Simulation summary

With r²SCAN+rVV10, we obtain for the reaction O-H* + RuCp2 → O-Ru(C5H5)* + CpH (RuCp2 = bis(cyclopentadienyl)ruthenium) on amorphous InGaZnO4 with 6.9 OH per nm² (1.16 nm² cell) (remark: one patch of a glass that a learned potential made; the slab has a lower form) a bond distance of the new Ru-O bond in the final state of 2.26 Å.
Calculations on the reaction O-H* + RuCp2 → O-Ru(C5H5)* + CpH (RuCp2 = bis(cyclopentadienyl)ruthenium) on hydroxylated wz-ZnO(0001) slab with a bridging OH surface density of 5.6 nm⁻² (A = 1.08 nm² per cell) with r²SCAN+rVV10 (remark: the polar slab has an unscreened field) yield a bond distance of the new Ru-O bond in the final state of 1.96 Å.
With r²SCAN+rVV10, we obtain for the reaction O-H* + Ru(acac)3 → O-Ru(acac)2* + Hacac (Ru(acac)3 = tris(acetylacetonato)ruthenium) on a-HfO₂ with a surface OH coverage of 6.7 per nm² (A = 2.39 nm² per cell) (remark: one patch of a glass that a learned potential made) a bond distance of the new Ru-O bond in the final state of 2.00 Å.
Calculations on the reaction Ru(dmbd)(CO)3 → Ru(dmbd)(CO)2* + CO (Ru(dmbd)(CO)3 = tricarbonyl(2,3-dimethylbutadiene)ruthenium) on hydroxyl-covered hexagonal La₂O₃(0001) (OH coverage 10.0 nm⁻²) (A = 1.20 nm² per cell) with r²SCAN+rVV10 (remark: the slab has a lower form; the surface has many forms, and lower ones may exist) yield a bond distance of the new Ru-O bond in the final state of 2.20 Å.
With r²SCAN+rVV10, we obtain for the reaction RuCpEt(CO)2 → Ru(C5H5)(CO)2* + Et* (RuCpEt(CO)2 = dicarbonyl(cyclopentadienyl)(ethyl)ruthenium) on OH-covered wurtzite CoO(0001) (5.7 bridging OH/nm²) as a model for the native oxide on Co (A = 1.40 nm² per cell) a bond distance of the new Ru-O bond in the final state of 2.11 Å and a bond distance of the new C-Co bond in the final state of 1.99 Å.
Calculations on the reaction Ru(dmbd)(CO)3 → Ru(dmbd)(CO)2* + CO (Ru(dmbd)(CO)3 = tricarbonyl(2,3-dimethylbutadiene)ruthenium) on rutile SnO₂(110) with 4.7 nm⁻² terminal OH and 4.7 nm⁻² bridging OH (A = 1.29 nm² per cell) with r²SCAN+rVV10 (remark: sensitive to the slab's thickness) yield a bond distance of the new Ru-O bond in the final state of 2.25 Å.
With r²SCAN+rVV10, we obtain for the reaction RuCp2 → Ru(C5H5)* + C5H5* (opening one of the surface's Si-O bonds; RuCp2 = bis(cyclopentadienyl)ruthenium) on dehydrated amorphous SiO₂ with 1.4 free OH groups per nm² and strained, exposed Si atoms (A = 1.45 nm² per cell) (remark: one patch of a glass that a learned potential made; the slab has a lower form) a bond distance of the new Ru-O bond in the final state of 1.92 Å and a bond distance of the new C-Si bond in the final state of 1.87 Å.